borophosphosilicate glass with three B and two P to 14 Si (modelled as Si28B6P4O75), reaction P=O + H2O → P(OH)-OH of one molecule with one P=O bond, at one 1.46 Å bond picked for a low transition state, with the attacked P bonded to 4 O, and the double bond's O to 1 P by r2SCAN+rVV10 (remark: the glass is a bond-switching model; other bonds change too) => zero-point contribution to the energy of reaction (referenced to the isolated molecule and pristine glass) 0.15 eV
zinc blende Si0.5Ge0.5, complex of a boron-on-germanium substitution and a missing silicon atom, an ordered alloy, charge 0, spin 1/2, about Cs symmetry, nucleus: Si with 4 Ge at 2.40 to 2.41 Å, 6.08 Å from the atom with the most spin, mean of 2 alike by r2SCAN on HSE06 geometries => site spin magnetisation (Voronoi-cell integration) 0.021 electrons
Σ19 [-111](532) symmetric tilt boundary in face-centred cubic Au by r2SCAN (remark: not checked against measurements) => work of separation relative to the crystal's relaxed free surfaces 1.69 J/m², single-crystal cleavage work parallel to the boundary planes 2.06 J/m²
bare C54-phase TiSi2(001), reaction [CH3O]* + Hf(NMe2)4 → NMe2* + [CH3O]Hf(NMe2)3 (Hf(NMe2)4 = tetrakis(dimethylamido)hafnium) at a full inhibitor layer of trimethoxy(propyl)silane (bound by Si(nPr)(OMe)3 → SiC5H13O2* + CH3O*; 1.3 per nm²), 1.57 nm² cell, gas at 10 Pa by transition-state theory on optB88-vdW//r2SCAN+rVV10 (remark: not checked against measurements; a higher saddle may lie on the way; an unconfirmed saddle; the slab has a lower form; with estimated vibrations) => log10 of the forward rate constant from the adsorbed state (s⁻¹) at 250 °C -3.0
I in place of one Zr atom 4.6 Å below the Si-terminated ZrSi2(021) surface, axes c < a < b, I relaxes off the site by RPBE on rescaled rev-vdW-DF2 geometries (remark: the same calculation in rev-vdW-DF2 missed its lab check on pure metals; a host atom moved far off its site) => substitutional formation energy E_f (μ_I from gaseous HI minus 1/2 H2, μ_Zr from bulk solid Zr) 6.03 eV
amorphous Ga-Zn-O with Ga:Zn = 1:2, Zn atom (neighbours O at 1.90, 1.90, 1.98 and 2.22 Å; nearest metal Ga at 2.84 Å; 4.76 Å from the defect) at an O vacancy (charge +1; the missing O was bonded to 1 Ga and 2 Zn; nearest metals Ga at 1.7 Å, Zn at 2.0 Å, Zn at 2.3 Å, Ga at 3.2 Å and Ga at 3.5 Å) by r2SCAN (remark: not checked against measurements; a learned potential made the glass; the isotropic part lacks core polarization; this form is never the stable one in HSE06) => isotropic HFCC of ⁶⁷Zn 19.6 MHz, ⁶⁷Zn HFC tensor principal value of least magnitude 18.0 MHz, ⁶⁷Zn hyperfine principal value (intermediate in magnitude) 19.2 MHz, zinc-67 principal hyperfine parameter A of largest magnitude 21.5 MHz
WF4 + H⁻ channel of DEA to gaseous WHF4 by r2SCAN-D4//ωB97X-D3(BJ) (remark: not checked against measurements) => minimum energy thermochemically required for the reaction at 0 K 1.75 eV
gas-phase dissociative ionization e⁻ + BMe(OH2) → B(OH2)⁺ + CH3 + 2 e⁻ by r2SCAN-D4//ωB97X-D3(BJ) (remark: not checked against measurements) => minimum energy thermochemically required for the reaction at 0 K 10.06 eV
a single Mo adatom on W(110) with Mg in a quarter of its top layer by r2SCAN+rVV10 (remark: the added element's arrangement is assumed) => closest W separation at the diffusion saddle point (lowest-barrier hop) 2.29 Å, transition-state height above the clean surface's topmost atom, for the lowest-barrier hop 1.49 Å, Bader charge at the saddle point of the lowest-barrier hop -0.17 e, abs(ms) of the adatom from Hirshfeld partitioning, saddle point of the lowest-barrier hop 2.69 μ_B
WSi2 in I4/mmm, tetragonal, C substituting for Si at the (110) stacking fault, with a shift of 1/4[1-11] by RPBE on r2SCAN geometries (remark: not checked against measurements; a lower structure may be missing) => ΔE_seg (site adjacent to the fault plane, nearest position, negative = segregation favored) 0.016 eV, E_seg at the most stable site near the fault, negative for binding -0.134 eV
hydroxylated alpha-Al2O3 (0001) carrying 15.3 × 10¹⁴ bridging OH/cm², gain peak (mostly the O-H stretch of hydrogen-bonded OH bonded to two Al and Hf) in the infrared difference spectrum (after less before, reacting groups only, field normal to the surface, 20 cm-1 line width) of the step O-H* + Hf(OMe)4 → O-Hf(OMe)3* + MeOH, 1.4 nm² cell by r2SCAN+rVV10 (remark: such values missed their lab check in r2SCAN+rVV10; the product may have lower forms) => harmonic frequency 3622 cm⁻¹
Mo(110)-(2×1)-O (θ = 1/2, 3-fold hollow sites), N atom (in C2H6N; bonded to 2 C, and to 2 Mo of the surface) of the adsorbed product of the step Ti(NMe2)4 → Ti(NMe2)3* + NMe2*, coverage 0.89 per nm² by r2SCAN on r2SCAN+rVV10 geometries (remark: the product may have lower forms) => ground-state Bader charge of N -1.20 e, Q_Bader of N (final state, incl. core-hole charge) -1.18 e, Bader electrons gained by the adsorbate upon core-hole creation (overestimates the charge transfer) 0.63
Ir in Fm-3m, cubic, isolated [100] nanowire with a diameter of 1 nm, made, 21 atoms per repeat by r2SCAN (remark: this method missed its lab check on elements' work functions) => work function 5.16 eV
4H-SiC, complex of a boron-on-carbon substitution and a fluorine-on-carbon substitution, 4H polytype, charge +2, on the C site with 4 Si at 1.89 Å and the C site with 4 Si at 1.88 to 1.90 Å, atom: Si with 2 C at 1.82 to 1.83 Å and 1 B at 1.84 Å, 1.8 Å from the defect by r2SCAN ΔSCF (remark: such values missed their lab check; the frozen core may make Si's shifts 10 to 20% too large) => silicon 2p core-electron binding energy minus its value at the same site in the defect-free lattice 0.54 eV, Si 2p core-level binding energy shift relative to the average over Si sites in the perfect crystal 0.52 eV, Si 2p BE shift due to initial-state effects, relative to the same lattice site in the pristine bulk 0.80 eV, screening contribution to the Si 2p binding-energy shift with respect to the corresponding site in the pristine crystal -0.26 eV
gas-phase dissociative ionization e⁻ + ZrCp → Zr + Cp⁺ + 2 e⁻ by PBE0-D3(BJ)//ωB97X-D3(BJ) (remark: not checked against measurements; a ground state's spin is unsure; an atom's spin-orbit lowering may be too small) => minimum energy thermochemically required for the reaction at 0 K 12.69 eV
entrance-channel complex of the gas-phase ZrF4 + AlH(CH3)2 → ZrHF3 + Al(CH3)2F exchange reaction, singlet by r2SCAN-D4//ωB97X-D3(BJ) (remark: not checked against measurements) => enthalpy change from the free reactants at 298 K -89.6 kJ/mol
O2 interstitial in amorphous InGaZnO4, at a site beside a void where it rests at charge 0 as a triplet O2 molecule, with O bonded to Zn at 2.47 Å, and O bonded to In at 2.52 Å, In at 2.59 Å, Fermi level at the conduction band minimum, against O2 gas by DD-PBE0 (remark: a learned potential made the glass; not checked against measurements, and a related check on crystals missed; without dispersion; one site in one model) => defect formation energy, q = 0 1.34 eV, defect formation energy, q = -1 0.00 eV, defect formation energy, q = -2 -1.07 eV
SiO2 on the (110) surface of Si0.75Ge0.25 constrained in plane to the silicon lattice, Si dangling bond (backed by three O) (charge 0; spin moment 1 μB; 4.3 Å into the amorphous SiO2 from the interface; nearest its centre are Si at 0.0 Å, O at 1.6 Å and O at 1.6 Å) in a stack by PBEsol on HSE06 geometries (remark: atoms' shifts narrowly missed their lab check; one small model of the interface) => initial-state Si 2p XPS shift produced by the defect at a single atomic site 0.0 Å from its center 0.32 eV, mean initial-state O 1s core-electron binding energy shift (ΔCEBE) induced by the defect on 3 atoms lying 1.6 Å from its centre 0.11 eV, initial-state Si 2p XPS shift produced by the defect at a single atomic site 2.9 Å from its center 0.03 eV, initial-state Si 2p XPS shift produced by the defect at a single atomic site 3.0 Å from its center 0.02 eV, initial-state Si 2p XPS shift produced by the defect at a single atomic site 3.2 Å from its center 0.03 eV, initial-state O 1s XPS shift produced by the defect at a single atomic site 3.2 Å from its center 0.02 eV
monoclinic ZrO2, rhenium-on-zirconium substitution by HSE06 (remark: spin-orbit coupling matters here, and is left out; less sure for a partly filled d or f shell; the host's gap may be too narrow) => (+3/+2) level relative to the valence band maximum 1.48 eV, (+3/+2) level's depth below the conduction band minimum 3.79 eV, (+2/+1) level relative to the valence band maximum 2.01 eV, (+2/+1) level's depth below the conduction band minimum 3.25 eV, (+1/0) level relative to the valence band maximum 2.98 eV, (+1/0) level's depth below the conduction band minimum 2.29 eV
gas-phase reaction OCHCHCO → CHCHO + CO by optB88-vdW//PBE0-D3(BJ) (remark: not checked against measurements; a species has a lower, rearranged form) => enthalpy of reaction at 298 K 340.4 kJ/mol
GaH2⁻ formation by electron attachment to gas-phase GaH3 with loss of a neutral hydrogen atom by ωB97M-V//ωB97X-D3(BJ) (remark: not checked against measurements) => minimum energy thermochemically required for the reaction at 0 K 2.22 eV
gaseous SbHCl, name: chlorohydridoantimony by ωB97M-V//ωB97X-D3(BJ) => Sb 5p character of the orbital vacated on vertical ionization 87 %, Cl 3p character of the orbital vacated on vertical ionization 11 %, RMS radius of the vertically ionized orbital 1.8 Å
gaseous SnH3(SMe), name: trihydrido(methanethiolato)tin by ωB97M-V//ωB97X-D3(BJ) => energy of the relaxed cation relative to the cation at the neutral geometry -0.31 eV
Sc3RhC4 in Immm, orthorhombic, r2SCAN structure, axes a < b < c by LAK + Boltzmann transport with a constant mean free path (remark: the same calculation in r2SCAN missed its lab check; the lattice has imaginary phonons at 295 K in one or more functionals; so anisotropic that a polycrystal's value can lie far from the mean) => single-band carrier concentration at 295 K from the absolute value of the mean RH 3.00 ×10²² cm⁻³, Hall mobility per nanometre of carrier mean free path (T = 295 K) 1.16 cm2/V·s
elementary step RuCl4* + * → RuCl3* + Cl* on Ru(0001) by r2SCAN+rVV10//rev-vdW-DF2 (remark: this method puts whole depositions too far uphill; may be bound too weakly, as this method favours another spin) => reaction energy with each species adsorbed separately 0.03 eV
a-In–Ga–Zn–O with cation ratio In:Ga:Zn = 2:1:3, O atom (bonded to 1 In, 1 Ga and 1 Zn; 3.29 Å from the defect) at interstitial H (charge -1; as a hydroxyl; nearest metals Ga at 2.4 Å, Zn at 2.5 Å, Zn at 2.5 Å, In at 2.5 Å and Zn at 2.6 Å) by HSE06 on r2SCAN geometries (remark: such values missed their lab check; a learned potential made the glass; it may ionize in a larger cell; metals trap two of the electrons, and in HSE06 such forms are almost never as stable as charge +1; includes a lasting rearrangement of the glass) => C_Q(¹⁷O) 4.33 MHz
the gas-phase dissociative electron attachment e⁻ + FeI2 → FeI⁻ + I by CCSD(T)//ωB97X-D3(BJ) (remark: not checked against measurements) => minimum energy thermochemically required for the reaction at 0 K 1.57 eV
single Bi atom on free-standing ML 1T-TiS2 with a top-bottom S vacancy pair at the shortest possible separation, where it lands by r2SCAN+rVV10 => Bi Bader charge 0.06 e, Hirshfeld magnetic moment of Bi 0.01 μ_B, net spin magnetization 3 μ_B, shortest bismuth–sulfur distance 2.72 Å, shortest bismuth–titanium distance 2.93 Å
amorphous SiO2 film surface with an areal OH density of 4.1/nm², reaction O-H* + Ru(tmm)(CO)3 → O-Ru(CO)3(tmm·H)* (Ru(tmm)(CO)3 = tricarbonyl(trimethylenemethane)ruthenium) at a full inhibitor layer of (dimethylamino)trimethylsilane (bound by SiMe3(NMe2) + H* → SiC3H9* + C2H7N; 2.8 per nm²), 1.45 nm² cell by ωB97M-V//r2SCAN+rVV10 (remark: not checked against measurements; one patch of a glass that a learned potential made; the slab has a lower form) => reaction energy before product desorption, relative to the separated reactants 1.22 eV
the reaction AlH3Cl* + Rh(CO)2* → RhH(CO)2* + AlH2Cl* on Al/Rh-terminated RhAl(110) by rev-vdW-DF2 (remark: this method missed its lab check; the saddle has no imaginary mode on a rigid slab) => activation barrier with respect to the separately adsorbed reactants 1.09 eV
amorphous In2O3, O vacancy (charge +1; the missing O was bonded to 3 In; nearest metals In at 1.9 Å, In at 2.0 Å, In at 2.9 Å, In at 3.6 Å and In at 3.7 Å) by LAK on r2SCAN geometries (remark: not checked against measurements; a learned potential made the glass; it may ionize in a larger cell; this form is never the stable one in HSE06) => In, Ga and H hyperfine-induced ESR width (SD of the full spectrum about its centre) 270.7 mT, RMS field spread σB of the whole In, Ga and H EPR hyperfine pattern about its center of gravity (largest single-nucleus contribution excluded) 135.5 mT, spin PR (fraction of the ~180-atom supercell) 0.060
wurtzite Al0.75Sc0.25N with P on 8.33% of the anion sites, stress-free, one quasi-random Al36Sc12P4N44 cell, single domain by r2SCAN+rVV10 => clamped-ion piezoelectric constant e33 -0.46 C/m², internal-strain contribution to the piezoelectric constant e33 2.64 C/m², clamped-ion elastic constant C33 377 GPa